DFT results

At the r2SCAN+rVV10 level, Y6Se5 (1 3 1) [C2/m, no. 12] (Y6Se5 termination above Y6Se5) shows a work function Φ of 2.8 eV.

According to DFT (r2SCAN), Pt12Si5 (1 0 0) [I4/m, no. 87] (Si termination above Pt) has a work function Φ of 5.0 eV.

At the DFT (r2SCAN) level, Sr7Nb6O21 (10-11) [R-3, no. 148] (SrO2 termination above SrO (out of SrO2) and NbO2) shows a work function Φ of 2.5 eV.

According to DFT (r2SCAN), Y3Ir2PdSn3 (0001) [P-62m, no. 189] (Ir2Sn3 termination above Y3Pd) has a work function Φ of 4.6 eV.